First-principles data

r2SCAN on HSE06 geometries gives C on Al's site next to a vacancy of Al in alpha-Al2O3 (R-3c) (charge -1, spin 1/2, about C1 symmetry, nucleus: Al with 6 O at 1.80 to 2.05 Å, 1.94 Å from the atom with the most spin) a quadrupole coupling eQVzz/h of ²⁷Al of 5.81 MHz and a net spin on the atom (in its Voronoi cell) of -0.006 electrons.
DD-PBE0 on HSE06 geometries gives C on N's site next to a vacancy of N in wurtzite AlN (P63mc) (charge +1, spin 1/2, about Cs symmetry, nucleus: Al with 4 N at 1.89 Å, 3.13 Å from the atom with the most spin) a quadrupole coupling eQVzz/h of ²⁷Al of -0.90 MHz and a net spin on the atom (in its Voronoi cell) of 0.005 electrons.